formula  symmetry  case  functional  remark  result
Al3In2GaN2As4  Cm  -  vdW-DF  doubtful: it includes the strain energy of another functional's geometry  formation energy -0.21 eV atom⁻¹
lanthanum copper germanide (LaCu3Ge2)  P6_3/mmc  -  vdW-DF3-opt1  doubtful: it includes the strain energy of another functional's geometry  formation energy -0.38 eV atom⁻¹
Ti3B4  C2/m  C substituting for B (3-fold site), 1 in 20  r²SCAN+rVV10  doubtful: it includes the strain energy of another functional's geometry  substitution energy E_sub 0.80 eV
Fe2P2O7  C2/m  point defect V(O)^{0} (site 1 of 3), 33-site supercell  r2SCAN  -  mean outward relaxation of the nearest neighbours around the defect -0.052 Å; largest atomic shift in the host crystal 0.706 Å
Mn-Co-Cu-Al compound MnCoCuAl  F-43m  -  r2SCAN  -  net magnetic moment μ 1.24 Bohr magnetons per atom
L10 VPt(1 1 0)  -  film 5.7 angstroms in thickness  PBEsol  -  specific surface energy 2.94 J m⁻²
NbS  P-3m1  -  SCAN+rVV10  -  DOS within ~0.4 eV of EF 0.579 states/eV per atom
Ba3HfTi2O9  P-3m1  neutral Ti vacancy, 30-atom cell  r2SCAN  -  calculated largest gap near EF 1.643 eV; calculated occupied-unoccupied gap 0.000 eV
LaZnAsN  P63mc  (11-20) surface, 8.0 Å film  r2SCAN  -  specific surface energy 0.77 J m⁻²
Y-Au-Bi compound Y2Au2Bi  P4/mbm  -  PET-OMat-S (machine-learned potential)  without LO-TO splitting  maximum zone-center phonon frequency (no LO-TO splitting) 148 cm-1
Cs-Na-Bi compound CsNa5Bi2  P3m1  -  SevenNet-l3i5 (machine-learned potential)  doubtful: it relaxed to a cell whose proportions differ from the given one's by over 8%  formation energy -0.39 eV atom⁻¹
cobalt aluminum germanide (CoAl6Ge2)  P-62m  -  PET-OMat-S (machine-learned potential)  -  formation energy -0.14 eV atom⁻¹
barium magnesium antimonide (BaMg2Sb2)  C2/c  point defect Mg(Sb)^{0}, 40-site supercell  HSEsol  -  total spin moment per cell 1 μB; maximum spin magnetic moment on a single atom 0.040 μB
rubidium lithium iridium hydride (Rb2LiIrH6)  P-3m1  -  LDA  -  calculated bandgap energy 3.21 eV
Zr2GaC  P63/mmc  -  PBEsol  without LO-TO splitting  maximum zone-center phonon frequency (no LO-TO splitting) 584 cm-1
BaCdOS  -  (11-20) slab, ~8 Å thick, indexed on the ordered crystal's axes  HISS+SOC  -  calculated bandgap energy 3.73 eV
Sr2Ca2SbBiO(1 0 0)  I4mm  film 4.8 angstroms in thickness  r²SCAN+rVV10  -  specific surface energy 0.90 J m⁻²
scandium zinc aluminum silicide (Sc3ZnAl3Si2)  P-62m  (10-10) surface, film 5.8 angstroms in thickness  HISS  -  calculated bandgap energy 0.00 eV
Hf-Ti-Al compound Hf12TiAl3  P4/mmm  point defect Cd(Al) (site 1 of 2), substituted fraction x = 1/6  r2SCAN  -  lattice constant a 4.353 Å; unit cell dimension c 17.40 Å; average distance from the dopant site to its 12 nearest neighbors 3.096 Å; relative change in volume per atom 0.612 %
Nb-V-Mo compound Nb2VMo  F-43m  -  PBEsol  -  bulk modulus B0 207 GPa
Ba4AgAuO4F2  C2/m  -  r2SCAN  -  atomic volume 22.5 Å3/atom
molybdenum ruthenium germanide (MoRu3Ge4)  R3  -  r2SCAN  -  atomic volume 14.6 Å3/atom
BaPd2Al3  P6/mmm  Ni substituting for Pd, 1 in 12  HISS  -  DOS within ~0.4 eV of EF 0.520 states/eV per atom
CeSi2  I41/amd  (110) surface, 7.1 Å film  HSE06  -  DOS within ~0.2 eV of EF 0.717 states/eV per atom